Computed values

Formula	Symmetry	Case	Functional	¹⁴N principal hyperfine coupling constant (smallest in magnitude) [MHz]	Intermediate-magnitude principal value of the ¹⁴N hyperfine tensor [MHz]	¹⁴N HFC tensor principal value of greatest magnitude [MHz]	Core-polarization contribution to the ¹⁴N isotropic hyperfine coupling constant [MHz]
cubic BN	F-43m	nitrogen-site carbon paired with a boron vacancy, charge -1, spin 1/2, about Cs symmetry, nucleus: N with 3 B at 1.48 to 1.50 Å, 2.76 Å from the atom with the most spin	hybrid DFT (HSE06)	-9.55	-10.1	-18.4	2.42
wurtzite AlN	-	nitrogen-site carbon paired with aluminum-site silicon, charge +1, spin 1/2, about Cs symmetry, nucleus: N with 4 Al at 1.87 to 1.93 Å, 3.07 Å from the atom with the most spin	hybrid DFT (HSE06)	3.11	3.14	14.0	-3.47
wurtzite GaN	P63mc	B on Ga's site next to interstitial Ga, charge 0, spin 1/2, about Cs symmetry, nucleus: N with 4 Ga at 1.94 to 1.95 Å, 3.74 Å from the atom with the most spin, mean of 2 alike	hybrid DFT (HSE06)	8.17	8.19	12.2	-1.13